With DFT-PBE, we obtain for tetragonal Cl₂CuNa (P4/mmm) (remark: doubtful: the gap is so narrow that the bands may be inverted) an electron effective mass of 0.30 mₑ. With optB88-vdW, we obtain for delafossite CuRhO2 (R-3m) (+1.6% uniaxial strain along [1-100]) (remark: doubtful) an electron effective mass of 0.57 mₑ. With mBJ, we obtain for cubic InO₆Sr₂V (Fm-3m) (on the lattice of Sr2InTaO6) (remark: doubtful) an electron effective mass of 3.52 mₑ. Calculations on rhombohedral HgMgS₆Zn₄ (R3m) with DFT-PBEsol yield an electron effective mass of 0.16 mₑ. Calculations on tetragonal O₄Sn₃Zn (P4mm) with DFT (LDA) yield an electron effective mass of 0.52 mₑ. With TPSS, we obtain for MgPb2TeO6 (Fm-3m) an electron effective mass of 0.47 mₑ. With DFT-PBEsol, we obtain for trigonal AlB₃In₂N₆ (P31m) an electron effective mass of 0.31 mₑ. Calculations on hexagonal aluminum nitride (AlN) (P6₃/mmc) (at 1.5 GPa) with WC yield an electron effective mass of 0.28 mₑ. With DFT-PBE, we obtain for tetragonal ordered PbS₀.₂Te₀.₈ (I4/mmm) (-1.5% biaxial strain in the (001) plane) an electron effective mass of 0.18 mₑ. With GLLB-SC, we obtain for matlockite (PbFCl) (P4/nmm) an electron effective mass of 0.47 mₑ. Calculations on rhombohedral BiC₂CuO₆ (R-3) with DFT-r2SCAN yield an electron effective mass of 1.50 mₑ. Calculations on SrF2 (Pnma) with DFT (LDA) yield an electron effective mass of 0.47 mₑ. Calculations on monoclinic O₈SiTi₃ (P2/m) (-3.6% biaxial strain in the (001) plane, other dimensions held) with LAK (remark: doubtful) yield an electron effective mass of 1.11 mₑ. With DFT-PBEsol, we obtain for a two-dimensional crystal of In₈SSe₅Te₂ (-3% uniaxial strain in its plane, at right angles to a shortest lattice vector) an electron effective mass of 0.18 mₑ. Calculations on ScTaO4 (P-4m2) with DFT (LDA) (remark: doubtful) yield an electron effective mass of 0.62 mₑ. With DFT (LDA), we obtain for tetragonal CdO₂Sn (P4/nmm) (at 0.5 GPa) an electron effective mass of 0.60 mₑ. Calculations on tetragonal ordered Sn₀.₀₆₂₅Ge₀.₀₆₂₅Si₀.₈₇₅ (P-42m) with DFT-PBE yield an electron effective mass of 0.27 mₑ. With DFT-PBE, we obtain for orthorhombic BrCl₂Cs₃ (Immm) (-1.2% uniaxial strain along [100]) an electron effective mass of 0.41 mₑ. With DFT-r2SCAN, we obtain for rhombohedral BiLiO₂ (R-3m) an electron effective mass of 0.41 mₑ. With revPBE+D3(BJ), we obtain for MgLu2O4 (I4/mmm) an electron effective mass of 0.36 mₑ. With DFT (LDA), we obtain for monoclinic Ag₃CoIn₂O₆ (C2/m) (remark: doubtful: the gap is so narrow that the bands may be inverted) an electron effective mass of 0.40 mₑ. With DFT-PBE, we obtain for a two-dimensional crystal of OSb₂Te₂ (-1.5% biaxial strain in its plane) an electron effective mass of 0.77 mₑ. Calculations on trigonal C₂Cs₂Pt (P-3m1) with SCAN yield an electron effective mass of 0.31 mₑ. Calculations on trigonal Al₂GaN₃ (P3m1) (+3% uniaxial strain along [0001], other dimensions held) with DFT-PBE yield an electron effective mass of 0.22 mₑ.